With r2SCAN+rVV10//rev-vdW-DF2, we obtain for CHOH adsorbed on Ru(0001) precovered with 1.9 (EtCp) per nm² (1.59 nm² cell) (remark: the same calculation in rev-vdW-DF2 missed its lab check on clean surfaces; an adsorbed state may be short-lived) a formation energy (gas-phase references: CH4, H2O, H2) of 1.29 eV. Calculations on BF on Mo(321) with rev-vdW-DF2 (remark: this method missed its lab check) yield a formation energy (gas-phase references: BH3, HF, H2) of -2.80 eV.